First-principles data

With PBEsol, we obtain for a Va(C)^0 center (next to 6 V) in VTiCN in R3m, rhombohedral (32-atom cell, chemical potentials of the pure elements) a formation energy of -0.3 eV.